Within DFT (r2SCAN), Sr3IrGe3 (strontium iridium germanide) [#63] is found to have a bare conduction-electron plasma energy Ep of 2.58 eV, a minimum principal-axis bare plasma energy ħω_p,min of 1.20 eV, a lowest volume plasmon energy Ep of 13.27 eV, a solar absorptance of an opaque sample of 55 %, a daylight transmittance of a 10 nm film of 32 % and a hyperbolic window width of 0.19 eV. Within DFT (r2SCAN), Co3InSn5 intermetallic [#191] is found to have a bare conduction-electron plasma energy Ep of 4.01 eV, a lowest volume plasmon energy Ep of 14.51 eV, a LSPR quality factor −ε′/ε″ (λ = 633 nm) of 0.30, a solar absorptance of an opaque sample of 34 %, a daylight transmittance of a 10 nm film of 16 % and a ⟨ε2^inter⟩ (800–2500 nm) of 51. Within DFT (r2SCAN), NiPtAl2 [P4/mmm] is found to have a bare conduction-electron plasma energy Ep of 7.10 eV, a minimum principal-axis bare plasma energy ħω_p,min of 6.79 eV, a lowest volume plasmon energy Ep of 20.23 eV, a LSPR quality factor −ε′/ε″ (λ = 633 nm) of 0.09, a solar absorptance of an opaque sample of 36 % and a daylight transmittance of a 10 nm film of 37 %. Sr2In3Bi2 intermetallic [#12] was studied in r2SCAN+rVV10, where its bare conduction-electron plasma energy Ep equals 3.86 eV, its minimum principal-axis bare plasma energy ħω_p,min equals 2.32 eV, its lowest volume plasmon energy Ep equals 11.04 eV, its LSPR quality factor −ε′/ε″ (λ = 633 nm) equals 0.15, its solar absorptance of an opaque sample equals 42 % and its daylight transmittance of a 10 nm film equals 26 %.